When an atomically thin sheet of ordered MoSe0.5Te1.5 (uniaxial strain of +1% parallel to the shortest primitive vector) is calculated with Stillinger-Weber (force field), the energy relative to the unstrained cell is 0.917 meV/atom and the uniaxial stress, positive in tension is 0.825 N/m.
We ran PET-OMat-S (machine-learned potential) on Ge2STe (Pm) (+1.6% biaxial strain in the (001) plane, other dimensions held) and found that its energy relative to the unstrained cell is 3.016 meV/atom and its mean in-plane stress, positive in tension is 1.075 GPa.
We ran rigid-ion Morse (force field) on rhombohedral Zn2SnGeO6 (#146) (under biaxial strain of -1.5% in the (0001) plane) and found that its energy relative to the unstrained cell is 5.873 meV/atom and its mean in-plane stress, positive in tension is -6.258 GPa.
When Hf2WTaO8 (Cmmm) (-3% biaxial strain in the (001) plane, other dimensions held) is calculated with SevenNet-l3i5 (machine-learned potential), the energy relative to the unstrained cell is 34.65 meV/atom and the mean in-plane stress, positive in tension is -15.63 GPa.
When ferroelectric lithium metaniobate (#161) (under biaxial strain of +2.4% in the (10-10) plane) is calculated with PET-OMAD-S (machine-learned potential), the energy relative to the unstrained cell is 8.539 meV/atom and the mean in-plane stress, positive in tension is 5.166 GPa.
When gamma-trisilicon tetranitride (under biaxial strain of -1.2% in the (001) plane) is calculated with DFT-PBEsol, the energy relative to the unstrained cell is 4.647 meV/atom and the mean in-plane stress, positive in tension is -7.451 GPa.
We ran MACE-MPA-0 (machine-learned potential) on monoclinic TaNbSe5 (#8) ([001] axis strained uniaxially by -3%) and found that its energy relative to the unstrained cell is 1.191 meV/atom and its uniaxial stress, positive in tension is -0.303 GPa.
We ran DFT-PBE on AgCuS (Cmcm) (-1.5% biaxial strain in the (001) plane) and found that its energy relative to the unstrained cell is 4.088 meV/atom and its mean in-plane stress, positive in tension is -2.246 GPa.
When WSnO4 (P4/mmm) (-2.4% biaxial strain in the (110) plane) is calculated with DFT-PBE (remark: doubtful), the energy relative to the unstrained cell is 22.00 meV/atom.
We ran MACE-MPA-0 (machine-learned potential) on tetragonal Co2PdPtCu4 (#99) (under biaxial strain of +0.75% in the (001) plane) and found that its energy relative to the unstrained cell is 0.680 meV/atom and its mean in-plane stress, positive in tension is 1.110 GPa.
When hexagonal La2SSe2 (#187) (under biaxial strain of -1.5% in the (10-10) plane) is calculated with DFT-PBE, the energy relative to the unstrained cell is 3.370 meV/atom and the mean in-plane stress, positive in tension is -1.022 GPa.
When tetragonal ordered In0.5Ga0.5N (#115) (under biaxial strain of -2% in the (001) plane) is calculated with DFT (r2SCAN), the energy relative to the unstrained cell is 6.858 meV/atom and the mean in-plane stress, positive in tension is -4.290 GPa.
When Pb4Mg4S7Se (Cm) (+1% biaxial strain in the (100) plane, other dimensions held) is calculated with CHGNet 0.3.0 (machine-learned potential) (remark: doubtful: it relaxed to a cell whose proportions differ from the given one's by over 8%), the energy relative to the unstrained cell is 0.947 meV/atom and the mean in-plane stress, positive in tension is 0.567 GPa.
We ran DFT (r2SCAN) on cubic SrTiO3 (Pm-3m) (+2% biaxial strain in the (001) plane) and found that its energy relative to the unstrained cell is 10.67 meV/atom and its mean in-plane stress, positive in tension is 7.169 GPa.
We ran MACE-MPA-0 (machine-learned potential) on monoclinic ordered GaSb0.75As0.25 (#8) (under biaxial strain of +2% in the (001) plane) and found that its energy relative to the unstrained cell is 6.280 meV/atom and its mean in-plane stress, positive in tension is 1.740 GPa.
We ran WC on tetragonal Cd2ZnS2Se (#119) (+1% equibiaxial strain in (001), other strain components zero) and found that its energy relative to the unstrained cell is 1.819 meV/atom and its mean in-plane stress, positive in tension is 1.275 GPa.
We ran MACE-MPA-0 (machine-learned potential) on rock-salt ZrN (Fm-3m) (-3% biaxial strain in the (001) plane) and found that its energy relative to the unstrained cell is 42.89 meV/atom and its mean in-plane stress, positive in tension is -20.51 GPa.
When orthorhombic SrAl2TiO6 (#44) (under biaxial strain of -1% in the (010) plane) is calculated with rigid-ion Morse (force field), the energy relative to the unstrained cell is 2.248 meV/atom and the mean in-plane stress, positive in tension is -3.480 GPa.
When InAl3P2As2 (Pm) (+0.8% biaxial strain in the (001) plane) is calculated with SevenNet-0 (machine-learned potential), the energy relative to the unstrained cell is 1.240 meV/atom and the mean in-plane stress, positive in tension is 1.054 GPa.
We ran CHGNet 0.3.0 (machine-learned potential) on tetragonal lead zirconate titanate 50/50 (#99) ([110] axis strained uniaxially by +1%) and found that its energy relative to the unstrained cell is 0.484 meV/atom and its uniaxial stress, positive in tension is 1.176 GPa.
We ran PET-MAD-S 1.6 (machine-learned potential) on HfMgZn4 (Pmma) (+1.5% biaxial strain in the (001) plane) and found that its energy relative to the unstrained cell is 3.485 meV/atom and its mean in-plane stress, positive in tension is 2.266 GPa.
When tetragonal TiTaRu2 (#123) (+1% equibiaxial strain in (001), other strain components zero) is calculated with PET-MAD-S 1.6 (machine-learned potential), the energy relative to the unstrained cell is 3.329 meV/atom and the mean in-plane stress, positive in tension is 3.443 GPa.
We ran GFN1-xTB (tight binding) on tetragonal ordered Sn0.3Si0.7 (#119) ([001] axis strained uniaxially by -0.75%) and found that its energy relative to the unstrained cell is 0.244 meV/atom and its uniaxial stress, positive in tension is -0.465 GPa.
We ran DFT-PBEsol on beta-tritin tetranitride (under biaxial strain of +2% in the (0001) plane) and found that its energy relative to the unstrained cell is 8.565 meV/atom and its mean in-plane stress, positive in tension is 4.087 GPa.
When rhombohedral ordered InSe0.75S0.25 (#160) (-2.4% equibiaxial strain in (0001), other strain components zero) is calculated with r²SCAN+D3(BJ) (remark: doubtful: it includes the strain energy of another functional's geometry), the energy relative to the unstrained cell is 9.204 meV/atom.
When orthorhombic Pb3S2Se (#71) ([100] axis strained uniaxially by +0.75%) is calculated with DFT-PBEsol, the energy relative to the unstrained cell is 0.287 meV/atom and the uniaxial stress, positive in tension is 0.462 GPa.
When tetragonal RbKBrI (#123) (under biaxial strain of +3.6% in the (001) plane) is calculated with PET-OMAD-S (machine-learned potential), the energy relative to the unstrained cell is 9.446 meV/atom and the mean in-plane stress, positive in tension is 0.897 GPa.
We ran PET-OMat-S+D3(BJ) (machine-learned potential) on cubic calcium difluoride (+2% equibiaxial strain in (001), other strain components zero) and found that its energy relative to the unstrained cell is 6.662 meV/atom and its mean in-plane stress, positive in tension is 3.729 GPa.
We ran SevenNet-0+D3(BJ) (machine-learned potential) on trigonal WSSe (#156) (under biaxial strain of +1.6% in the (0001) plane) and found that its energy relative to the unstrained cell is 7.368 meV/atom and its mean in-plane stress, positive in tension is 3.845 GPa.
We ran PET-MAD-S 1.6 (machine-learned potential) on trigonal Mo3IrCuAl3 (#156) (+2% equibiaxial strain in (0001), other strain components zero) and found that its energy relative to the unstrained cell is 13.86 meV/atom and its mean in-plane stress, positive in tension is 6.802 GPa.
When trigonal gadolinium oxyselenide (#164) ([0001] axis strained uniaxially by -0.75%) is calculated with SevenNet-l3i5+D3(BJ) (machine-learned potential), the energy relative to the unstrained cell is 0.412 meV/atom and the uniaxial stress, positive in tension is -0.985 GPa.
When fcc cobalt metal (under biaxial strain of -0.5% in the (110) plane) is calculated with MACE-MPA-0 (machine-learned potential), the energy relative to the unstrained cell is 0.716 meV/atom and the mean in-plane stress, positive in tension is -2.132 GPa.